{"compound": "LaVOTe2", "space_group": "C2/m", "method": "r2SCAN+rVV10", "mass density [g/cm3]": 6.76, "decomposition energy ΔE_d (compound minus competing phases) [meV/atom]": 52, "crystal binding energy relative to isolated atoms [eV per atom]": 5.31, "DOS at the Fermi level [per eV per atom]": 0.40}
{"compound": "LiNbO3-type magnesium metastannate", "method": "PBEsol", "formation enthalpy [eV per atom]": -2.15}